Computed values

## hydroxylated anatase TiO2(001), with 4.7 terminal OH per nm², surface Ti atom (bonded to 5 O, and to Cl of the adsorbate; 1.6 Å below the adsorbate-free surface's top heavy atom; one of 2 alike) beside intact adsorbed SiHCl3, coverage 0.78 per nm²
PBEsol ΔSCF on r²SCAN+rVV10 geometries results
remark: its lab check passed, but had no case like this; the real surface's full reconstruction is left out; less sure for a transition metal in a compound
Ti 2p3/2 binding energy shift relative to the substrate peak: -0.03 eV

## bare TiN (100) substrate, surface Ti atom (bonded to 5 N and H; 0.2 Å below the adsorbate-free surface's top heavy atom) beside the adsorbed product of the step Ta(NtBu)(NEt2)3 → Ta(NtBu)(NEt2)2* + NEt2*, surface concentration Γ = 0.86 nm⁻²
PBEsol ΔSCF on r²SCAN+rVV10 geometries results
remark: its lab check passed, but had no case like this; the product may have lower forms
Ti 2p3/2 binding energy shift relative to the substrate peak: -0.04 eV

## bare C54-TiSi2(001), surface Ti atom (bonded to 8 Si, and to C and Co of the adsorbate; 0.1 Å below the adsorbate-free surface's top heavy atom) beside reacted Co(CO)3(NO) (split into C3CoO3 (on Si and Ti), N (on Si and Ti) and O (on Si and Ti)), coverage 0.64 per nm²
r²SCAN ΔSCF on r²SCAN+rVV10 geometries results
remark: its lab check passed, but had no case like this; the thin slab distorts; the surface is metastable, as it has a lower form; other products may be lower
Ti 2p3/2 binding energy shift relative to the substrate peak: 0.53 eV
initial-state Ti 2p3/2 chemical shift referenced to the substrate signal: 0.89 eV
Ti 2p3/2 core-level shift from the substrate line (final-state part only): -0.36 eV